Computed values

Al4C6HfZr2 (R3m)
functional: PBEsol
N(E) within ~0.4 eV of EF: 0.151 states/eV per atom

AuNi3Sn6 (C2/m)
functional: HSE06
N(E) within ~0.4 eV of EF: 0.305 states/eV per atom

CaS2Y (P6_3/mmc), Zr_Ca, 1 out of 8
functional: r2SCAN
remark: doubtful: the average over energy may be far from the value at the Fermi level itself, and can even change the other way
N(E) within ~0.4 eV of EF: 0.351 states/eV per atom

Ni2Si2Zr (I4/mmm), Pd_Ni, 1 out of 10
functional: PBEsol
N(E) within ~0.4 eV of EF: 0.603 states/eV per atom

AlFe8Ti3 (P3m1), neutral Al_Fe (site 2 of 4), 36 atoms per supercell
functional: r2SCAN
remark: doubtful
N(E) within ~0.4 eV of EF: 0.597 states/eV per atom
spin polarization around the Fermi energy: -10.46 %
net magnetic moment of the simulation cell (spin only): 39.69 μ_B
largest atomic spin magnetic moment: 2.531 μ_B

B2FeNb2 (P4/mbm), neutral Va_B, 30 atoms per supercell
functional: HSE06
N(E) within ~0.4 eV of EF: 0.268 states/eV per atom
spin polarization around the Fermi energy: -1.83 %
net magnetic moment of the simulation cell (spin only): 13.55 μ_B
largest atomic spin magnetic moment: 2.978 μ_B

copper aluminate spinel, Bi_Cu, 1 out of 4
functional: r2SCAN
N(E) within ~0.4 eV of EF: 0.226 states/eV per atom
spin polarization around the Fermi energy: -90.82 %
net magnetic moment of the simulation cell (spin only): 2 μ_B
largest atomic spin magnetic moment: 0.616 μ_B

Al8ScV4 (I4/mmm), Ga_Al (10-fold site), 1 out of 16
functional: r2SCAN
N(E) within ~0.4 eV of EF: 0.598 states/eV per atom